Crystal  System  Functional  Remark  Result
clean Si(001)-(2×1) surface, εxx = εyy = −3.0%  reaction SiH2Cl2(g) → SiHCl2* + H* (dissociative adsorption) at the two atoms of one dimer (bare Si and bare Si), cell cross-section 2.22 nm² parallel to the surface  HSE06-D3(BJ)//r2SCAN+rVV10  r2SCAN+rVV10 missed its lab check on barriers  activation barrier (from the adsorbed state) 0.30 eV; transition-state energy (relative to the separated reactants) -0.35 eV; reverse barrier 2.13 eV; overall barrier (largest rise from any state to a later one) 0.30 eV
amorphous SiO2 at a coverage of 4.1 OH/nm² after conversion of one O-H* site to O-Mo(NᵗBu)₂(NMe₂)* by Mo(NᵗBu)₂(NMe₂)₂ with release of HNMe₂  reaction Mo(NtBu)2(NMe2)* + H2 → MoH(NtBu)(NHtBu)(NMe2)*, cell footprint 1.45 nm²  r2SCAN+rVV10  not checked against measurements; one patch of a glass that a learned potential made; the slab has a lower form  activation barrier (from the adsorbed state) 1.43 eV; transition-state energy (relative to the separated reactants) 1.37 eV; reaction energy (from the separated reactants to the adsorbed products, with the surface annealed) 0.27 eV
(10-10) surface of β-Si3N4 terminated by NH2 (4.5 nm⁻²) and NH (4.5 nm⁻²)  etch step (*N)3Si(NH2) + H2O(g) → (*N)3Si(OH) + NH3(g) (H2O replacing NH2), computational cell spanning 1.32 nm² in the surface plane  rev-vdW-DF2//r2SCAN+rVV10  r2SCAN+rVV10 missed its lab check on barriers  activation barrier (from the adsorbed state) 1.18 eV; transition-state energy (relative to the separated reactants) 0.62 eV; reverse barrier (from the adsorbed products) 1.62 eV
H-passivated Si(001)-(2×1) with rebonded SB step edges  reaction H* + H* → H2(g) (recombinative desorption) at two neighbouring rebonded atoms at a step's foot (Si-H and Ge-H), cell cross-section 4.73 nm² parallel to the surface  r2SCAN+rVV10  this method missed its lab check on barriers  activation barrier 2.00 eV; reverse barrier (from the adsorbed products) 0.03 eV; overall barrier (largest rise from any state to a later one, desorption included) 2.01 eV